Simulation summary

crystal  space group  case  method  remark  critical cleavage stress σc for rigid separation [GPa]  displacement jump at peak traction [angstrom]
hexagonal CSi  P63mc  mode I cleavage on (01-12), 4H polytype, a corrugated cut whose sides interlock by 0.10 Å, with C outermost on one side and Si on the other  DFT (r2SCAN)  not checked against measurements  70.8  0.65